DFT results

SbSe₂ (space group C2/m), Sb vacancy, 4i site, fractional coordinates 0.12, 0, 0.42, growth regime where this defect forms most readily / r2SCAN+rVV10 with HSE06 band edges / formation energy with Fermi level at valence band top (charge -3) 1.78 eV
Sr6ZrO8 (space group Fm-3m), interstitial O, in the growth that favours it most / r2SCAN with HSE06 band edges / formation energy with Fermi level at valence band top (charge +1) 0.55 eV / formation energy with Fermi level at valence band top (charge 0) 1.31 eV / formation energy with Fermi level at valence band top (charge -1) 4.27 eV / formation energy with Fermi level at valence band top (charge -2) 7.78 eV